Calculated properties

* Ga3InAs3Sb [Cm]: DFT-PBEsol reflectance at 589 nm 44.16 %, refractive index at 589 nm 4.194, refractive index at 193 nm 0.899, extinction coefficient at 193 nm 2.404
* Ag4SnSe5(0 0 1) slab [I4/m], film thickness 8.2 Å: DFT-PBEsol work function 4.85 eV
* In2MnTeO8 [Cmmm]: DFT-HSE06 lattice constant a 6.551 Å, lattice constant b 6.924 Å, lattice constant c 6.164 Å
* SrCaU2O8 [P2/m], N_O center (site 2 of 4), site fraction 1/16: DFT-PBEsol lattice constant a 6.456 Å, lattice constant b 3.862 Å, lattice constant c 6.716 Å, mean distance from the doped site to its 10 nearest neighbours 2.491 Å, change in volume per atom 0.619 %
* TiVAl2 [I4/mmm], neutral Ti_V center, 36-atom supercell: rev-vdW-DF2 density of states within about 0.4 eV of the Fermi level 0.742 states/eV per atom
* α-NbPd3: DFT (LDA) density of states within about 0.4 eV of the Fermi level 0.490 states/eV per atom
* Y3Si2 [P4/mbm], neutral V_Y center (6-fold site), 30-atom supercell: DFT-r2SCAN mean outward shift of the defect site's first shell of neighbours 0.103 Å, largest shift of a host atom 0.205 Å
* Pd3Se2(1 0 0) slab [Cmcm], film thickness 7.1 Å: DFT-HSE06 (remark: doubtful: it includes the strain energy of another functional's geometry) surface energy 0.50 J/m2
* Y3CuAl5(10-10) slab [P-62m], film thickness 6.0 Å: vdW-DF3-opt1 work function 3.51 eV
* La3Pt3InGaSn [Pm]: DFT-PBEsol bulk modulus 102 GPa
* TiTaNb2Co8 [P-4m2], Pb_Nb center, site fraction 1/4: DFT (LDA) (remark: doubtful) net spin moment of the cell 0.722 μB
* Au3Cu8 [C2/m], neutral V_Au center (next to 12 Cu), supercell of 33 atoms, under gold-rich conditions: DFT-HSE06 (remark: doubtful: it includes the strain energy of another functional's geometry) formation energy 1.37 eV
* Hf6AgSb2 [P-62m]: SevenNet-l3i5 (machine-learned potential) lowest optical phonon at the zone centre (negative if imaginary) 52.28 cm⁻¹
* Ba2WO5 [Pnma], Sn_W center, site fraction 1/4: r2SCAN+D3(BJ) net spin moment of the cell 2 μB, largest spin moment on one atom 0.564 μB
* La6NbO12 [R-3]: DFT-PBEsol volume 15.7 Å³/atom
* L21 ScAu2Al(1 1 0) slab, film thickness 6.9 Å: DFT-HSE06 work function 4.06 eV
* Au3InAl(0 1 0) slab [P21/m], film thickness 6.4 Å: DFT-r2SCAN calculated band gap 0.00 eV
* MgZn5O6 [C2/m]: DFT (LDA) calculated smallest direct gap 1.283 eV
* zinc-blende InAs [F-43m], W substituting for In, 1 in 16: DFT-r2SCAN (remark: doubtful) net spin moment of the cell 1.074 μB, largest spin moment on one atom 0.680 μB
* SrZnO2 [Pnma], (100) surface, 11.6 Å film: DFT-HSE06 ionization potential 5.92 eV
* La5YSb6(0 1 0) slab [C2/m], film thickness 20.4 Å: DFT-PBEsol work function 3.55 eV
* TiV2WN2(1 0 0) slab [Imm2], film thickness 7.9 Å: DFT-r2SCAN density of states within about 0.2 eV of the Fermi level 0.666 states/eV per atom
* Nb2FeGa3 [P63/mmc], (10-10) surface, 4.4 Å film: PBEsol+DMFT largest lasting moment of a d shell in the paramagnet 1.179 μB, largest instantaneous moment of a d shell 2.047 μB, mass enhancement of the quasiparticles 2.161
* MgSc3Pd12 [P4/mmm], neutral Pd vacancy (site 5 of 5), 32-atom cell: MGGAC density of states within about 0.4 eV of the Fermi level 0.624 states/eV per atom